First-principles data

r2SCAN gives cubic inverse perovskite Ca3GeO (temperature: 300, doping: 18) a peak power factor with holes at 300 K for 10 fs of 7.0 μW/(cm K²) and a peak power factor with holes at 300 K for 10 fs along the best axis of 7.0 μW/(cm K²).
Boltzmann transport at a constant relaxation time (r²SCAN's bands fitted to HSE06's, with spin-orbit coupling) gives BiCuTe2 (space group R3m) (temperature: 300, bands: hse06, doping: 20) a peak power factor with holes at 300 K for 10 fs of 9.9 μW/(cm K²), a peak power factor with holes at 300 K for 10 fs along the best axis of 12.0 μW/(cm K²) and a ratio of the best axis's peak power factor with holes at 300 K to the worst axis's at that doping of 1.3.